Calculated properties

Within HSE06 on r²SCAN geometries, an O atom (bonded to 3 Ga; 2.35 Å from the defect) at interstitial H (charge -1; as H on metal; nearest metals Ga at 1.5 Å, Ga at 2.5 Å, Zn at 2.8 Å, Ga at 3.3 Å and Ga at 3.4 Å) in InGaZnO₄ in a low-density amorphous state at 5.53 g/cm³ (remark: such values missed their lab check; a learned potential made the glass; usually not the lowest form at this charge; includes a lasting rearrangement of the glass) is found to have a quadrupole coupling C_Q of ¹⁷O of 6.49 MHz.